DFT results

crystal  space group  method  result
Ba5Fe3W2O15  C2/m  r2SCAN+U  nearest-neighbour W–O distance 1.89 Å; nearest-neighbour Fe–O distance 1.91 Å; nearest-neighbour Ba–O distance 2.79 Å
Ir1 Ti1  Cmcm  DFT-r2SCAN  nearest-neighbour Ti–Ir distance 2.53 Å
B24 Mo10 U5  Pmmn  DFT-r2SCAN  B–B nearest-neighbor distance 1.78 Å; nearest-neighbour Mo–B distance 2.25 Å; nearest-neighbour U–B distance 2.62 Å
La4Sn5Ge2  P2/m  DFT-r2SCAN  Ge–Ge nearest-neighbor distance 2.54 Å; nearest-neighbour Sn–Ge distance 2.79 Å; Sn–Sn nearest-neighbor distance 2.98 Å; nearest-neighbour La–Ge distance 3.25 Å
Cr1 O3 Sr1  P2₁/m  r2SCAN+U  nearest-neighbour Cr–O distance 1.83 Å; nearest-neighbour Sr–O distance 2.67 Å
Ag2 Ca2 In1  Immm  DFT-r2SCAN  Ag–Ag nearest-neighbor distance 2.75 Å; nearest-neighbour Ag–In distance 2.85 Å; nearest-neighbour Ca–Ag distance 3.14 Å
F8 K2 Pa1 Rb1  I4̄m2  DFT-r2SCAN  nearest-neighbour Pa–F distance 2.22 Å; nearest-neighbour K–F distance 2.73 Å; nearest-neighbour Rb–F distance 2.77 Å
CsBiCuBr6  P1  r2SCAN+U+rVV10  nearest-neighbour Cu–Br distance 2.43 Å; nearest-neighbour Bi–Br distance 2.72 Å; nearest-neighbour Cs–Br distance 3.72 Å